DFT results

Ge monovacancy near the interface between SiO₂ and Ge(001), 3.4 Å into the Ge from interface 1, at a site bonded to 4 Ge; HISS (remark: one site in one model; not converged with the cell's size; the same calculation in HSE06 missed its lab check); -1/-2 CTL with respect to the VBM of Ge: 0.38 eV
Ge monovacancy near the interface between GeO₂ and Ge(001), 0.9 Å into the Ge from interface 1, at a site bonded to 2 Ge + 2 O; TASK (remark: one site in one model; one charge is only metastable; includes a wider rearrangement of the stack; not converged with the cell's size; the same calculation in HSE06 missed its lab check); -2/-3 CTL with respect to the VBM of Ge: 0.94 eV
an O vacancy near the interface of HfO2 on Ge(001), 0.4 Å into the amorphous HfO2 from interface 1, the upper (001) face of Ge against HfO2; TASK (remark: one site in one model; one charge is only metastable; includes a wider rearrangement of the stack; the carrier is trapped on other atoms nearby; the same calculation in HSE06 missed its lab check); +1/0 CTL with respect to the VBM of Ge: -0.56 eV